First-principles data

Within rev-vdW-DF2//r²SCAN+rVV10, the reaction SiCl4(g) → SiCl3* + Cl* (dissociative adsorption) at two top atoms that surface each other across a trough (bare Si and bare Si) on otherwise hydrogen-covered silicon (110) surface (periodic surface cell, 1.25 nm²) (remark: r2SCAN+rVV10 missed its lab check on barriers) is found to have an activation barrier from the adsorbed state of 0.37 eV, an ETS − E(separated reactants) of 0.05 eV, a backward reaction barrier of 2.33 eV and an overall reaction barrier, maximum energy rise from any state to a subsequent state of 0.37 eV.
The reaction O-H* + VOCl3 → O-VOCl2* + HCl (first ligand exchange) on α-cristobalite SiO2(101) terminated by 4.9 non-geminal single silanol groups per nm² (periodic surface cell, 1.63 nm²) was studied in ωB97M-V//r²SCAN+rVV10 (remark: r2SCAN+rVV10 missed its lab check on barriers), where its activation barrier from the adsorbed state equals 0.62 eV, its ETS − E(separated reactants) equals 0.13 eV, its Ea,rev (from adsorbed products) equals 0.65 eV and its ΔE‡_overall, largest rise from any state to a subsequent one, desorption step included equals 0.62 eV.